Simulation summary

Al2Ta2Hf3Si(110) (space group Cmcm) | DFT (r2SCAN) | γ_surf 2.33 J m⁻²
GaCu3Mn2(0001) (space group R-3m) | DFT (r2SCAN) | γ_surf 1.74 J m⁻²
Fe15CaAs32(11-1) (space group C2/m) | DFT (r2SCAN) | γ_surf 0.84 J m⁻²
ReTiCa2O6(112) (space group P21/c) | DFT (r2SCAN) | γ_surf 1.46 J m⁻²
ordered Hg0.5Cd0.5O(10-2) (space group P21/c) | r2SCAN+rVV10 (remark: perhaps lowered by a distortion) | γ_surf 1.00 J m⁻²
GdCo (space group I41/amd), (101) surface | DFT (r2SCAN) | γ_surf 1.42 J m⁻²
Zn2Ca3S5(010) (space group Pnma) | DFT (r2SCAN) | γ_surf 0.78 J m⁻²
rock-salt YAs (space group Fm-3m), (100) surface | DFT-PBEsol | γ_surf 0.78 J m⁻²
NaAlTe2 (space group C2/m), (20-1) surface | DFT (r2SCAN) | γ_surf 0.12 J m⁻²
α-PbO2-type GeO2(110) (space group Pbcn) | DFT (r2SCAN) | γ_surf 1.44 J m⁻²
Pd3HgTe4(10-1) (space group C2/m) | r2SCAN+rVV10 | γ_surf 0.40 J m⁻²
Li3AsO4(120) (space group Pmn21) | DFT (r2SCAN) | γ_surf 0.57 J m⁻²
Ni5Sc(21-31) (space group P6/mmm) | DFT (r2SCAN) | γ_surf 2.23 J m⁻²
Ga8PdMn3(100) (space group P4/mmm) | DFT (r2SCAN) | γ_surf 1.00 J m⁻²
Zn2Mn(211) (space group Fd-3m) | DFT (r2SCAN) | γ_surf 1.36 J m⁻²
ordered ScSe0.5S0.5(01-18) (space group R3m) | DFT (r2SCAN) | γ_surf 1.00 J m⁻²
Fe6SiB (space group P21/m), (11-1) surface | DFT (r2SCAN) | γ_surf 1.96 J m⁻²
Sn5V10Nb8SbH2(010) (space group Pmmm) | DFT-PBEsol | γ_surf 1.99 J m⁻²
BiAgSr(100) (space group Pnma) | r2SCAN+rVV10 | γ_surf 0.81 J m⁻²
BiPO4(011) (space group Cmcm) | DFT (r2SCAN) (remark: perhaps lowered by a distortion) | γ_surf 0.50 J m⁻²
PdGeO4(010) (space group P21/c) | DFT (r2SCAN) | γ_surf 1.49 J m⁻²
AuRb(10-12) (space group P63/mmc) | DFT (r2SCAN) | γ_surf 0.18 J m⁻²
Nb2TaLiN4(221) (space group Pbcn) | DFT (r2SCAN) | γ_surf 2.41 J m⁻²
LiAgSn2F10·2H2O(1-10) (space group P1) | DFT (r2SCAN) | γ_surf 0.20 J m⁻²
Fe2MnN3(051) (space group Imm2) | DFT (r2SCAN) | γ_surf 1.49 J m⁻²
LiAlW2N4 (space group P-3m1), (0001) surface | DFT (r2SCAN) | γ_surf 1.13 J m⁻²
PbMgNa2(310) (space group Cmcm) | DFT (r2SCAN) | γ_surf 0.38 J m⁻²
PdTe4 (space group Pmna), (010) surface | r2SCAN+rVV10 | γ_surf 0.23 J m⁻²
Mn5FeGe2 (space group P-4m2), (001) surface | DFT (r2SCAN) | γ_surf 1.70 J m⁻²
V2SiO4(001) (space group Imma) | r2SCAN+U (remark: may be polar) | γ_surf 1.51 J m⁻²
Ni2Pd7Sb (space group P4/nmm), (113) surface | DFT (r2SCAN) | γ_surf 1.49 J m⁻²
AuPtDy(001) (space group I4mm) | DFT (r2SCAN) | γ_surf 1.26 J m⁻²